Simulation summary

Y6ScBN8 [P2/m, monoclinic] by MACE-MPA-0 (machine-learned potential) (remark: without LO-TO splitting) -> ω_max(Γ) 599 cm-1